Calculated properties

Formula & Space group & System & Method & Surface energy γ [J m⁻²] \\
\hline
intermetallic Sr$_2$Pt$_2$GaAl & Ibam & (110) slab, 11.4 Å thick & DFT-PBEsol & 0.9 \\
In5GaAs2Sb4 & C2 & (100) surface, 13.4 Å film & r²SCAN+D3(BJ)-ATM & 0.5 \\
NbNiSi (niobium nickel silicide) & P4/nmm & (100) slab, 8.8 Å thick & r²SCAN+rVV10 & 3.2 \\
Zr$_2$Ru$_3$PdSi$_3$ (zirconium ruthenium palladium silicide) & Amm2 & (010) slab, 10.9 Å thick & DFT-r2SCAN & 2.4 \\